According to RPBE ΔSCF on r2SCAN+rVV10 geometries, a surface Co atom (bonded to 9 Co, and to Cl of the adsorbate; 0.1 Å above the adsorbate-free surface's top heavy atom; one of 3 alike) beside the adsorbed product of the step MoO2Cl2 → MoO2Cl* + Cl* on bare Co(0001) (coverage 1.19 per nm²) (remark: its lab check passed, but had no case like this; its calibration, in a metal, may not carry over; the product may have lower forms; about the mean of a spin-split line) has a Co 2p3/2 binding energy (referenced to the Fermi level, calibrated to one measured line) of 778.08 eV.